{"compound": "hydroxylated α-cristobalite SiO2(101) with 4.9 single silanols per nm²", "system": "reaction O-SiHMe(OEt)* + O3 → O-SiMe(OEt)(OOOH)* (oxidant's insertion; following O-H* + SiHMe(OEt)2 → O-SiHMe(OEt)* + EtOH; the grafted Si is bonded to one O of the surface), lateral cell area of 1.63 nm²", "method": "transition-state theory on RPBE//r2SCAN+rVV10", "remark": "not checked against measurements; one determinant describes ozone poorly", "log10 of the gas-surface reaction rate in s⁻¹ per free site at a reactant gas pressure of 1 Torr and 100 °C": -1.5, "log10 of the gas-surface reaction rate in s⁻¹ per free site at a reactant gas pressure of 1 Torr and 200 °C": -0.8, "log10 of the gas-surface reaction rate in s⁻¹ per free site at a reactant gas pressure of 1 Torr and 300 °C": -0.3, "log10 of the gas-surface reaction rate in s⁻¹ per free site at a reactant gas pressure of 1 Torr and 400 °C": 0.0}
{"compound": "Br-terminated Ge(100)-(2×1) (one Br per dimer atom)", "system": "etch step (*Ge)2(*GeBr)GeBr + MeOH(g) → (*Ge)2(*GeBr)Ge(OCH3) + HBr(g) (MeOH replacing Br), 1.28 nm² slab model", "method": "transition-state theory on HSE06-D3(BJ)//r2SCAN+rVV10 with a ωB97M-V cluster correction", "remark": "r2SCAN+rVV10 missed its lab check on barriers; the saddle may be that of another motion", "log₁₀[r(1 Torr, 25 °C)/s⁻¹] for reaction from the gas phase (r per free site)": -13.5, "log₁₀[r(1 Torr, 250 °C)/s⁻¹] for reaction from the gas phase (r per free site)": -7.4, "log₁₀[r(1 Torr, 600 °C)/s⁻¹] for reaction from the gas phase (r per free site)": -3.9, "log10 of the forward rate constant (s⁻¹) at 25 °C, starting from the adsorbed reactant": -7.0, "log10 of the forward rate constant (s⁻¹) at 250 °C, starting from the adsorbed reactant": 0.2}
{"compound": "H-terminated Si(100)-(2×1) (one H per dimer atom)", "system": "etch step (*Si)2(*SiH)SiBr + Br2(g) → (*Si)2SiBr2 + *SiHBr (Br2 breaking the Si-Si dimer bond), 1.18 nm² slab model", "method": "transition-state theory on HSE06-D3(BJ)//r2SCAN+rVV10 with a ωB97M-V cluster correction", "remark": "r2SCAN+rVV10 missed its lab check on barriers; a lower path may exist; for an etchant aimed at that atom, though a free one may go elsewhere", "log₁₀[r(1 Torr, 25 °C)/s⁻¹] for reaction from the gas phase (r per free site)": -7.0, "log₁₀[r(1 Torr, 250 °C)/s⁻¹] for reaction from the gas phase (r per free site)": -3.1, "log₁₀[r(1 Torr, 600 °C)/s⁻¹] for reaction from the gas phase (r per free site)": -0.9, "log10 of the forward rate constant (s⁻¹) at 25 °C, starting from the adsorbed reactant": -2.9, "log10 of the forward rate constant (s⁻¹) at 250 °C, starting from the adsorbed reactant": 3.7, "log10 of the forward rate constant (s⁻¹) at 600 °C, starting from the adsorbed reactant": 7.1}
{"compound": "β-Si3N4(0001) surface without terminating groups", "system": "etch step *Si + *NH2 + HBr(g) → *Si-Br + NH3(g) (HBr turning NH2 into NH3; once the site has reacted with 2 HBr), 1.50 nm² slab model", "method": "transition-state theory on r2SCAN+rVV10", "remark": "not checked against measurements; the products lie above the transition state; the surface is metastable, as it has a lower form", "log₁₀[r(1 Torr, 250 °C)/s⁻¹] for reaction from the gas phase (r per free site)": 4.3, "log₁₀[r(1 Torr, 600 °C)/s⁻¹] for reaction from the gas phase (r per free site)": 3.8, "log10 of the forward rate constant (s⁻¹) at 25 °C, starting from the adsorbed reactant": 2.1, "log10 of the forward rate constant (s⁻¹) at 250 °C, starting from the adsorbed reactant": 6.8, "log10 of the forward rate constant (s⁻¹) at 600 °C, starting from the adsorbed reactant": 9.3}